DFT results

amorphous InGaZnO_x (In/Ga/Zn molar ratio 1/3/2), Zn atom (bonded to 4 O; 3.82 Å from the defect) at an O vacancy (charge 0; the missing O was bonded to 2 Ga and 2 Zn; nearest metals Zn at 1.5 Å, Ga at 1.5 Å, Zn at 2.3 Å, Ga at 2.3 Å and Ga at 3.5 Å) by LAK on r2SCAN geometries (remark: such values missed their lab check; a learned potential made the glass) -> QCC C_Q for Zn-67 39.1 MHz